Computed values

| formula | symmetry | method | formation energy per atom [eV per atom] |
|---|---|---|---|
| Ca2Pd3AuSi4 | C222 | DFT-PBE | -0.69 |